Simulation summary

1. CsRbPbCl6 [F-43m]: PBE0@PBE theoretical bandgap energy 3.16 eV
2. Cd6S3Se2Te [Cm], -1.5% uniaxial strain along [001]: PBE+D4 directionally averaged hole effective mass (harmonic mean) 0.257 m₀
3. Mo4Se3Te5 [Pm], +3% uniaxial strain along [010]: r2SCAN+rVV10 (remark: doubtful: the average over energy may be far from the value at the Fermi level itself, and can even change the other way) mean density of states in a window of roughly ±0.4 eV centred on EF 0.321 states/eV per atom
4. zirconium germanate (ZrGeO4) [P-4m2]: DFT-PBE electron effective mass 0.26 m₀
5. La2Pt2O7 [Fd-3m]: HSE06@PBE theoretical bandgap energy 2.46 eV
6. ordered BaZr0.5Ti0.5O3 [P4mm], started as Cm: DFT-PBE crystal density 5.947 g/cm^3, average nearest-neighbour interatomic distance 2.154 Å, unit cell dimension a 5.797 Å, c-axis lattice parameter 4.235 Å, minimum nearest-neighbour distance for Ti 1.806 Å
7. CsHgMoS4 [F-43m]: DFT-PBE mean density of states in a window of roughly ±0.2 eV centred on EF 0.607 states/eV per atom
8. ordered Cs0.25Li0.75FeF3 [Pm]: PBE+U formation energy -2.73 eV atom⁻¹
9. YPtBi [F-43m], +1.6% uniaxial strain along [001], other dimensions held: PW91 lowest Γ-point phonon frequency excluding acoustic modes (imaginary reported as negative) 102.6 1/cm
10. B2 NbRu [Pm-3m]: optB88-vdW (remark: doubtful: the cell is unstable against strain in DFT) elastic modulus C11 145.4 GPa, elastic modulus C12 283.1 GPa, elastic modulus C44 64.96 GPa
11. Rb3CuO2 [R-3c], +0.75% shear strain between [0001] and [11-20]: DFT-PBE average nearest-neighbour interatomic distance 2.365 Å, shortest Cu nearest-neighbour distance 1.820 Å, longest Cu bond length in the first coordination shell 1.820 Å
12. ordered Mg0.5Cd0.25Zn0.25Se [P4mm]: DFT-PBEsol lowest Γ-point phonon frequency excluding acoustic modes (imaginary reported as negative) -61.67 1/cm
13. MgGaAlSe4 [I-4], at 2 GPa: hybrid DFT (HSE06) theoretical lowest direct band-gap energy E_dir 3.452 eV
14. SrCa2F6 [I4/mmm], -2% biaxial strain in the (001) plane: PET-MAD-S 1.6 (machine-learned potential) volume per atom 14.0 Å3/atom
15. CaHgAs [P63/mmc]: DFT (r2SCAN) (remark: doubtful: it includes the strain energy of another functional's geometry) formation energy -0.60 eV atom⁻¹
16. Cd5ZnSSe5 [Cm], +1.2% uniaxial strain along [010]: DFT-PBE volume per atom 28.2 Å3/atom
17. Ga4TeSeS2, sheet: PBE+D3(BJ) (remark: doubtful) IP 5.27 eV
18. vanadium disulfide (VS2) [P-3m1], on the lattice of HfS2: DFT (LDA) magnetic moment 0.35 μB per atom
19. YFeGe2O7 [C2/m]: DFT (r2SCAN) magnetic moment 0.00 μB per atom
20. Ca2HfSnTe6 [P-3m1], at 3 GPa: DFT-PBE unit cell dimension a 7.775 Å, c-axis lattice parameter 5.742 Å, crystal density 6.314 g/cm^3, average nearest-neighbour interatomic distance 3.014 Å, ⟨d⟩ from the Ca site to its 12 NNs 3.677 Å
21. ZrNbN2 [Amm2]: DFT-PBE theoretical bandgap energy 0.00 eV
22. ordered In0.5Ga0.5AlO3 [R3], -1.2% biaxial strain in the (0001) plane: DFT (LDA) electron effective mass 0.34 m₀
23. GeBi2Te4, sheet, +1% uniaxial strain along a shortest lattice vector: PET-OMAD-S (machine-learned potential) E_strained − E_unstrained 0.352 meV/atom, uniaxial stress (tension positive) 0.501 N/m
24. ScMg2Se3F [P-6m2], +3% biaxial strain in the (0001) plane, other dimensions held: hybrid DFT (HSE06) theoretical lowest direct band-gap energy E_dir 2.614 eV